DFT results

Within ωB97X-D3(BJ), gaseous VH⁻ (quartet, anion of: vanadium monohydride) is found to have a zero-point energy of 0.082 eV and a harmonic wave number ν̃_harm of 1327 cm^-1.
gaseous ZnMe(CF3)⁻ (doublet, anion of: methyl(trifluoromethyl)zinc) was studied in ωB97X-D3(BJ), where its zero-point energy equals 1.263 eV.